Simulation summary

compound; case; method; remark; result
amorphous SiO2 with 4.1 OH/nm²; "band of the Si-I stretch of I bonded to Si (mixed with the skeletal bend at SiH2 bonded to I and O; one mode per cell) at the reacting site after the step O-H* + SiH2I2 → O-SiH2I* + HI, in-plane cell area of 1.5 nm²"; rev-vdW-DF2; "one small patch, and a learned potential made the glass; the product may have lower forms"; d_avg of the bonds involved in the stretching mode 2.479 Å
Si(100)-(2×1), with one NH2 and one H on each dimer, and every NH2 on the same side of the row; band of the antisymmetric N-H stretch of NH2 bonded to Si (2 modes per cell) at the reacting site after the step N-H* + HfCl4 → N-HfCl3* + HCl, 1.2 nm² cell; r²SCAN+rVV10; the product may have lower forms; "d_avg of the bonds involved in the stretching mode 1.013 Å; Cartesian interatomic force constant along the bond 41.6 eV/Å²"